Simulation summary

rev-vdW-DF2 gives Sn3CdO4 in C2/m a mean distance from the Cd site to its 2 nearest neighbours of 2.317 Å.